Compound	Symmetry	Method	Calculated band gap [eV]
CdGe2MgP4	I-4, tetragonal	HSE06	2.19
Cl8Fe2Na	C2/m, monoclinic	r²SCAN+U+rVV10	0.81